First-principles data

As4Na4SiSr2 [Cc, No. 9] | hybrid DFT (HSE06) | magnetization M 0.00 μB per atom
Ag4Ba4Si2Te9 [Pbam, No. 55] | r²SCAN+rVV10 | magnetization M 0.00 μB per atom